First-principles data

crystal; space group; case; theory; remark; result
the reaction BHOC(CF3)(CHC(CF3)(O))* → hfac* + BH* on Ru(0001); -; hfac: hexafluoroacetylacetonate; harmonic transition-state theory on rev-vdW-DF2; this method missed its lab check on barriers; "log10 of the forward rate coefficient in s⁻¹ at 200 °C 1.0; log10 of the forward rate coefficient in s⁻¹ at 300 °C 3.1; log10 of the forward rate coefficient in s⁻¹ at 400 °C 4.5; log10(k_rev/s⁻¹) at 300 °C, per site at unit coverages 7.4"
wet-etch step in which aqueous H₃O⁺ breaks the Si-Br bond of Si(SiH₃)₃-Br (a model cluster for silicon previously etched with a halogen) by acid hydrolysis; -; 1 M etchant, 3 more waters treated explicitly, associative channel; ωB97M-V/C-PCM//B3LYP-D4; "this method missed its lab check; the change with temperature is unreliable; rough, as its top isn't a saddle; probably too high, as the hydronium must stay beside the bond"; "decadic logarithm of the Eyring–Polanyi rate per bond in s⁻¹ at 80 °C with etchant at 1 mol dm⁻³ -3.0; decadic logarithm of the Eyring–Polanyi rate per bond in s⁻¹ at 160 °C with etchant at 1 mol dm⁻³ -1.9"
*CH₃CH₂CH₂CH₃ → *CH₃CH₂CH₂CH₂ + *H over Ir(211); -; -; RPBE//rev-vdW-DF2; not checked against measurements; reaction energy for separately adsorbed reactants and products -0.53 eV
acetylacetone (enol) adsorbed on α-quartz SiO2(0001) with 9.7 geminal silanols per nm²; -; coverage 0.70 per nm², intact; r2SCAN+rVV10; -; "deformation energy of the substrate 0.26 eV; E_def(adsorbate) 0.02 eV; interaction term of the adsorption energy, with adsorbate and surface in their deformed geometries -0.95 eV; nonlocal vdW term of the adsorption energy -0.29 eV"
amorphous InGaZnO_x (In/Ga/Zn molar ratio 3/1/2); -; O atom (bonded to 3 In and 1 Zn at 1.87 to 2.59 Å), quenched sample no. 1, free of defects; DFT-r2SCAN; "such values missed their lab check; a learned potential made the glass"; "oxygen-17 quadrupolar coupling C_Q 4.09 MHz; quadrupole asymmetry parameter η 0.07"
Hf₀.₅Zr₀.₅O₂:Er (Pca2₁, 12.5% cation-site substitution, 3.12% of O sites vacant for charge balance); -; zero pressure, one Hf₁₄Zr₁₄Er₄O₆₂ SQS; r2SCAN+rVV10; -; "effective coordination number (ECN) of Er 6.8; average bond length of Er 2.279 Å; effective coordination number (ECN) of Hf 6.5; average bond length of Hf 2.121 Å; effective coordination number (ECN) of Zr 6.6; average bond length of Zr 2.142 Å"
wet chemical oxidation of the Ge-Si bond in SiGe (cluster model Ge(SiH₃)₂F-SiH₃) by HO₂⁻ in water; -; 3 additional explicit water molecules, 1 M etchant, stepwise oxidation; ωB97M-V/C-PCM//B3LYP-D4; "this method missed its lab check; ωB97M-V's barriers for Ge and SiGe are far above those from measured etch rates"; "Gibbs free energy barrier at 25 °C (largest rise from the reactants or any preceding minimum, including off-path minima) 33.6 kJ mol⁻¹; decadic logarithm of the Eyring–Polanyi rate per bond in s⁻¹ at 25 °C with etchant at 1 mol dm⁻³ 6.9"
zinc-blende InP; F-43m; interstitial Ta; DFT-HSE06; -; nearest-neighbour Ta–P distance, charge state +1 2.36 Å
the aqueous equilibrium [SnF(H2O)3]⁺ ⇌ [SnF(OH)(H2O)2] + H⁺; -; -; LC-ωPBE-D3(BJ)/SMD//B3LYP-D4 with no outer waters and a literature proton hydration energy; "the same calculation in ωB97M-V/SMD missed its lab check; the method's mean absolute error on like measurements is 4.1 log units"; acid ionization constant (pK_a) at 25 °C 3.9
tetragonal (P42/nmc) HfO2 with Al on 6.25% of the cation sites, Sc on 6.25% of the cation sites and compensating vacancies on 3.12% of the O sites; -; stress-free, one quasi-random Hf28Al2Sc2O62 cell; DFT (LDA); "not checked against measurements; the tetragonal cell is distorted, and is tetragonal only on average"; "short lattice constant of the pseudocubic cell 4.999 Å; intermediate pseudocubic lattice constant 5.015 Å; length of the longest pseudocubic cell edge 5.072 Å"
antiparallel bilayer HfS₂ with AbC AcB stacking; -; ε_xx = ε_yy = -4%, atomic planes listed from the bottom, A/B/C for anions and a/b/c for cations; optB86b-vdW; not checked against measurements; "E_v vs. top-surface vacuum level -6.020 eV; CBM energy referenced to the top-surface vacuum level -5.500 eV"
CH₃O adsorbed on the Co/Si-terminated CoSi₂(110) surface; -; -; rev-vdW-DF2; -; "shortest O-Si distance (adsorbate O, surface Si) 1.84 Å; internal C-H bond length of the adsorbate 1.10 Å; internal C-O bond length of the adsorbate 1.45 Å"